Simulation summary

Task: estimate the GGA-PBEsol result for disorder due to antisite defects in Al3Nb (I4/mmm) (D022 structure, long-range order parameter 0.75, where 1 is ordered and 0 random).
Answer: density of states at the Fermi level 0.37 states/(eV atom) and energy above the perfect crystal 0.161 eV/atom

Q: What does r²SCAN give for the intrinsic-type stacking fault on the (111) plane of Rh (Fm-3m)?
A: The fault energy is 248 mJ/m² and the fault energy before relaxation is 253 mJ/m².

Task: estimate the HISS result for an interstitially incorporated N2 molecule in amorphous-phase InGaZnO4 (at a site beside a void where it rests at charge 0 as an N2 molecule, with N bonded to no metal, and N bonded to no metal, Fermi level at the conduction band minimum, against N2 gas) (remark: a learned potential made the glass; not checked against measurements; without dispersion; one site in one model).
Answer: formation energy (charge 0) 0.56 eV

Q: What does RPBE//rev-vdW-DF2 give for the reaction BH3* + F* → BH2* + HF* on Mo(110) precovered with 10.7 F per nm² (1.12 nm² cell) (remark: the layer has a lower arrangement that the search missed; the layer rearranges into a higher form than its reference, and a lower one may exist)?
A: The energy of the transition state less that on the clean surface, both relative to the gas is 0.82 eV.

Q: What does ωB97X-D3(BJ) give for gaseous AgCl(CNMe) (name: chloro(methyl isocyanide)silver)?
A: The zero-point energy is 1.323 eV, the lowest harmonic wavenumber is 42 cm-1 and the highest harmonic wavenumber is 3185 cm-1.

Q: What does ωB97M-V//ωB97X-D3(BJ) give for the gas-phase dissociation ZrCl(OMe)2⁻ → ZrCl(OMe) + OCH3⁻ (remark: not checked against measurements; a ground state's spin is unsure)?
A: The dissociation energy at 0 K is 4.31 eV.

Q: What does PBEsol on HSE06+D3(BJ) geometries give for the model's 24 Al atoms bonded to five O in the amorphous Al2O3 in a stack of amorphous Al2O3/monolayer MoS2 stack (remark: atoms' shifts narrowly missed their lab check; one small model of the interface; the frozen core made Al's shifts 12% off in test molecules)?
A: The mean initial-state Al 2p binding-energy shift (relative to the mean line inside the amorphous Al2O3) is 0.03 eV, the lowest initial-state Al 2p binding-energy shift (relative to the mean line inside the amorphous Al2O3) is -0.58 eV and the highest initial-state Al 2p binding-energy shift (relative to the mean line inside the amorphous Al2O3) is 0.75 eV.

Task: estimate the rev-vdW-DF2 result for Al(Me-amd)(CH3)2 adsorbed on Ru(10-15) (Me-amd: N,N'-dimethylacetamidinate) (remark: some starts fell apart, so it may be short-lived).
Answer: C-C bond length within the adsorbate 1.51 Å

Task: estimate the ωB97X-D3(BJ) result for gaseous Hf(OMe)4(NHMe2) (name: (dimethylamine)tetramethoxohafnium).
Answer: zero-point energy 7.124 eV

Task: estimate the r2SCAN+rVV10 result for Ru(EtCp)2 adsorbed on bare NiAl(110) (coverage 1.08 per nm², intact).
Answer: net Bader charge on the adsorbate -0.07 e and work function change on adsorption -0.69 eV

Task: estimate the r2SCAN ΔSCF on r2SCAN+rVV10 geometries result for a surface O atom (bonded to H and 2 Al, and to Hf of the adsorbate; donating an H bond to O; level with the adsorbate-free surface's top heavy atom) beside the adsorbed product of the step O-Hf(NEtMe)3* + H2O → O-Hf(NEtMe)2(OH)* + HNEtMe (earlier: Hf(NEtMe)4 binds at O-H and loses NEtMe as HNEtMe) on hydroxylated (0001) surface of α-Al2O3 with a bridging OH density of 15.3 nm⁻² (coverage 0.73 per nm²) (remark: its lab check passed, but had no case like this; the product may have lower forms).
Answer: core-level O 1s binding energy (from the vacuum level of the adsorbate-free surface, calibrated to one measured line) 535.98 eV, core-level O 1s binding-energy shift (relative to the substrate's own line) 1.74 eV, initial-state part of the O 1s shift (relative to the substrate's own line) 1.31 eV and final-state (screening) part of the O 1s shift (relative to the substrate's own line) 0.43 eV

Q: What does r2SCAN+rVV10//rev-vdW-DF2 give for the conversion of cyclic BBB to open-chain BBB (both adsorbed) on Ir(211) (remark: the same calculation in rev-vdW-DF2 missed its lab check; no saddle, as the path falls straight to the products; the top lies below the separated reactants or products)?
A: The energy of the proposed path's top above the adsorbed reactant is -0.08 eV.

Q: What does r²SCAN give for TaN (Fm-3m) (in shear on (110) along [1-10], other stresses relaxed) (remark: in r2SCAN the structure is unstable, or nearly so, even before it's strained)?
A: The volume change (at 14% shear strain) is 3.2 % and the volume change (at 17.5% shear strain) is 4.4 %.

Task: estimate the rev-vdW-DF2 result for a pseudomorphic Ni overlayer on fcc Co(100) (remark: the same calculation in r2SCAN+rVV10 missed its lab check on wetting).
Answer: energy per atom to add monolayer 1 from the unstrained bulk metal (negative if it wets) -0.15 eV, energy per atom to add monolayer 2 from the unstrained bulk metal 0.03 eV, energy per atom to add monolayer 3 from the unstrained bulk metal -0.01 eV, change in surface energy from the first monolayer, against the bulk metal -0.40 J/m² and energy per atom to bury the first monolayer under the substrate's top layer 0.17 eV

Q: What does HSE06 on r2SCAN geometries give for the metal atom (of those within 4 Å) whose 1s level changes most at an O vacancy (charge +2) in amorphous In-Ga-Zn-O (In:Ga:Zn = 3:1:2) (remark: such values missed their lab check, which had only other elements; a learned potential made the glass; some sites include a lasting rearrangement of the glass)?
A: The size of the quadrupole coupling C_Q of ¹¹⁵In (mean over 12 sites where that is In) is 309 MHz, the size of the quadrupole coupling C_Q of ¹¹⁵In (lowest of 12 sites where that is In) is 179 MHz, the size of the quadrupole coupling C_Q of ¹¹⁵In (highest of 12 sites where that is In) is 432 MHz, the scatter (1σ) of the size of the quadrupole coupling C_Q of ¹¹⁵In (over 12 sites where that is In) is 83 MHz, the size of the quadrupole coupling C_Q of ¹¹⁵In (mean over the 4 sites where it's bonded to 4 O) is 287 MHz and the size of the quadrupole coupling C_Q of ¹¹⁵In (mean over the 8 sites where it's bonded to 5 O) is 320 MHz.

Task: estimate the B2GP-PLYP-D3(BJ)//ωB97X-D3(BJ) result for the gas-phase dissociative ionization e⁻ + Ge(allyl)Me3 → Ge(allyl)Me2⁺ + CH3 + 2 e⁻ (remark: not checked against measurements).
Answer: thermochemical threshold energy at 0 K 9.40 eV

Task: estimate the PBE0-D3(BJ) on r2SCAN+rVV10 geometries result for one He atom in Al2SiO5 in non-crystalline form (at one cell's bottleneck, in a ring of 3 Al, 2 Si and 5 O atoms, centred 1.78 Å from the nearest atom of the undisturbed glass, closest contact He to O 2.06 Å) (remark: not checked against measurements; a learned potential made the glass).
Answer: barrier to permeation (highest point of the easiest path through the glass, relative to the free gas) 1.05 eV

Task: estimate the LC-ωPBE-D3(BJ)/SMD//B3LYP-D4 result for the aqueous oxidation of the Si-As bond of SiH2(OH)-AsH2 (a cluster model of arsenic-doped silicon) by peracetic acid (3 further explicit waters, etchant at 1 mol/L, multistep oxidation) (remark: this method missed its lab check).
Answer: Gibbs energy of the product complex relative to the separated reactants (25 °C) -371.2 kJ/mol

Q: What does LAK on r2SCAN geometries give for a Ga atom (bonded to 5 O at 1.89 to 2.01 Å) in amorphous Ga-Zn-O with Ga:Zn = 1:1 (defect-free, quenched sample 2) (remark: such values missed their lab check; a learned potential made the glass)?
A: The quadrupole coupling C_Q of ⁷¹Ga is 22.8 MHz.

Q: What does r²SCAN give for Cr replacing Ti in anatase (TiO2) (remark: this charge state isn't settled)?
A: The distance from the Cr atom to its nearest neighbour, O (charge +3) is 1.64 Å and the displacement of the Cr atom from the lattice site (charge +3) is 0.22 Å.

Q: What does PBEsol on HSE06 geometries give for a F–vacancy defect pair (F(O)–v(Ga)) in β-Ga2O3 (charge 0, spin 1, on the Ga site with 4 O at a mean 1.84 Å and the O site with 3 Ga at a mean 1.91 Å, about C1 symmetry, nucleus: Ga with 6 O at 1.92 to 2.10 Å, 1.98 Å from the atom with the most spin, mean of 2 alike) (remark: the isotropic part lacks core polarization)?
A: The isotropic ⁶⁹Ga hyperfine coupling a is -46.2 MHz and the axial ⁶⁹Ga hyperfine coupling b (A∥ = a + 2b) is -0.28 MHz.

Task: estimate the rev-vdW-DF2 result for Cl-for-Se substitution in suspended single-layer SnSe with puckered (phosphorene-like) structure (remark: a shallow level, mostly set by the cell's size; depends on the cell's size; one charge is never the lowest in HSE06 (negative U); such values missed their lab check).
Answer: transition level above valence band (+1/0) 0.82 eV, transition level below conduction band (+1/0) 0.19 eV and transition level relative to the vacuum level (+1/0) -3.71 eV

Q: What does ωB97M-V//r2SCAN+rVV10 with a CCSD(T) cluster correction give for the etch step (*CH2)(*O)2SiF + H2O(g) → (*O)2SiF(OH) + *CH3 (H2O breaking the Si-C back bond; CH2 in place of one of the site's O neighbours) on α-cristobalite SiO2(101) with 4.9 single silanols per nm² (1.63 nm² cell) (remark: not checked against measurements)?
A: The adsorption energy before reaction (negative if bound) is -0.53 eV and the reaction energy (from the separated reactants to the product) is -0.08 eV.

Q: What does r2SCAN+rVV10 give for Si(nPr)(OMe)3 adsorbed on amorphous Si2N2O with 1.7 NH2, 3.4 OH and 3.4 NH per nm² (coverage 0.85 per nm², intact) (remark: one small patch, and a learned potential made the glass; the surface is metastable, as it has a lower form)?
A: The deformation energy of the surface is 0.20 eV, the deformation energy of the adsorbate is 0.10 eV, the interaction energy of the deformed adsorbate and surface is -1.19 eV and the nonlocal dispersion term of the adsorption energy is -0.49 eV.